Simulation summary

CCSD(T)//PBE0-D3(BJ) predicts that the gas-phase reaction SnCl4(NHMe2) → SnCl4 + HNMe2 (remark: not checked against measurements) has a bond dissociation enthalpy at 298 K of 82.3 kJ mol⁻¹.